Si (C2/m), at 600 K
functional: r2SCAN
a-axis lattice thermal conductivity of a single 100 nm grain: 8.6 W/mK
lattice contribution to the thermal conductivity along b within one grain of size 100 nm: 19 W/mK
lattice thermal conductivity κ$_L$ of an individual 100 nm crystallite along the c axis: 11 W/mK

Ag$_2$CdSiSe$_3$S (Cm), conduction-band electrons
functional: HSE06+SOC
600 K Seebeck coefficient when doped to 1e+18 carriers per cubic centimeter: -356 μV K⁻¹
600 K Seebeck coefficient when doped to 1e+19 carriers per cubic centimeter: -172 μV K⁻¹
600 K Seebeck coefficient when doped to 1e+20 carriers per cubic centimeter: -54 μV K⁻¹

MgHg2S3 (Cmc21)
functional: r2SCAN+rVV10 and r2SCAN
remark: signs depend on the cell's orientation
piezoelectric charge constant (d$_{15}$): -27.7 pC/N
piezoelectric charge constant (d$_{24}$): -24.9 pC/N
piezoelectric charge constant (d$_{31}$): -7.3 pC/N
piezoelectric charge constant (d$_{32}$): -8.3 pC/N
piezoelectric charge constant (d$_{33}$): 13.8 pC/N

CaGa$_2$S$_4$ (Cccm)
functional: r2SCAN
distance to the convex hull: 18 meV/atom
cohesive energy: 4.10 eV per atom
density: 3.29 g/cm^3

Ca$_3$Ce$_2$ZrN$_6$ (C2/m)
functional: r2SCAN
one-dimensional rms displacement of Ca atoms at 298 K: 0.075 Å
one-dimensional rms displacement of Ce atoms at 298 K: 0.060 Å
one-dimensional rms displacement of Zr atoms at 298 K: 0.066 Å
one-dimensional rms displacement of N atoms at 298 K: 0.079 Å

BaGe2As2 (P42mc)
functional: r2SCAN+rVV10
one-dimensional rms displacement of Ba atoms at 298 K: 0.118 Å
one-dimensional rms displacement of Ge atoms at 298 K: 0.092 Å
one-dimensional rms displacement of As atoms at 298 K: 0.098 Å

Li$_2$PdO$_2$ (Immm), holes
functional: HSE06+SOC
600 K Seebeck coefficient when doped to 1e+18 carriers per cubic centimeter: 808 μV K⁻¹
600 K Seebeck coefficient when doped to 1e+19 carriers per cubic centimeter: 610 μV K⁻¹
600 K Seebeck coefficient when doped to 1e+20 carriers per cubic centimeter: 412 μV K⁻¹
600 K Seebeck coefficient when doped to 1e+21 carriers per cubic centimeter: 221 μV K⁻¹

BaSr$_2$O$_3$ (P$\bar{3}$m1)
functional: r2SCAN
remark: without LO-TO splitting
highest phonon wavenumber at q = 0 (without LO–TO splitting): 433 cm⁻¹

In2Te2S (I41md)
functional: r2SCAN+SOC
S$_a$ (undoped, 900 K): 356 μV K⁻¹
Seebeck coefficient along c at zero doping and T = 900 K: -762 μV K⁻¹

NaLi$_2$LaP$_2$ (P$\bar{3}$m1), at T = 600 K
functional: r2SCAN
100 × F$_{cubic}$/F$_{harmonic}$ at classical thermal displacements: 24
100 × τ$_{4ph}$⁻¹/τ$_{total}$⁻¹ for heat-carrying modes: 12
percentage of κ$_{lat}$ carried by phonon coherences: 14

CuIn4AlSe8 (P-42m), at 600 K
functional: r2SCAN+rVV10
κ$_{lat}$ (a axis): 1.4 W/mK
lattice thermal conductivity along the b axis: 1.4 W/mK
κ$_{ph}$ ∥ c: 1.2 W/mK

Sr$_2$Zn$_2$O$_2$TeS (P3m1), holes
functional: r2SCAN+SOC
remark: The undoped crystal's own electrons and holes change the coefficient by 10 μV/K or more up to 10¹⁸ per cm³ at 900 K, and the second set's often at heavier doping and lower temperature too. Those values hang on the gap, and on giving electrons and holes the same relaxation time. r2SCAN usually makes a gap too narrow. HSE06 gives these bands a gap of 1.30 eV
peak thermoelectric power factor per relaxation time at 300 K: 4.4 ×10¹⁰ W/(m K² s)
peak thermoelectric power factor per relaxation time at 600 K: 7.5 ×10¹⁰ W/(m K² s)
peak thermoelectric power factor per relaxation time at 900 K: 10 ×10¹⁰ W/(m K² s)

InCl$_3$ (C2/m), at T = 300 K
functional: r2SCAN+rVV10
lattice thermal conductivity: 2.3 W/mK
monoisotopic lattice thermal conductivity: 2.3 W/mK
lattice contribution to the thermal conductivity with 100 nm grains: 1.7 W/mK
lattice contribution to the thermal diffusivity: 1.6 mm²/s
C$_V$ per unit volume: 1.47 MJ/(m³ K)
anharmonic phonon line width in % of frequency (heat-capacity-weighted average): 2.7

double perovskite Sr$_2$ScSbO$_6$ (P2$_1$/c)
functional: r2SCAN
percent change in lattice parameter a per 1% change in volume: 0.31
per cent change in b-axis length for a unit-cell volume change of 1 per cent: 0.35
percentage change in lattice constant c for a volume change of 1%: 0.33

BaIn2P2 (P21/m), holes
functional: r2SCAN+SOC
remark: The undoped crystal's own electrons and holes change the coefficient by 10 μV/K or more up to 10¹⁹ per cm³ at 900 K, and the second set's often at heavier doping and lower temperature too. Those values hang on the gap, and on giving electrons and holes the same relaxation time. r2SCAN usually makes a gap too narrow. HSE06 gives these bands a gap of 0.96 eV
600 K Seebeck coefficient when doped to 1e+18 carriers per cubic centimeter: 563 μV K⁻¹
600 K Seebeck coefficient when doped to 1e+19 carriers per cubic centimeter: 373 μV K⁻¹
600 K Seebeck coefficient when doped to 1e+20 carriers per cubic centimeter: 188 μV K⁻¹
600 K Seebeck coefficient when doped to 1e+21 carriers per cubic centimeter: 46 μV K⁻¹

RbY$_3$F$_{10}$ (Fm$\bar{3}$m)
functional: r2SCAN
one-dimensional rms displacement of Rb atoms at 0 K: 0.049 Å
one-dimensional rms displacement of Y atoms at 0 K: 0.035 Å
one-dimensional rms displacement of F atoms at 0 K: 0.062 Å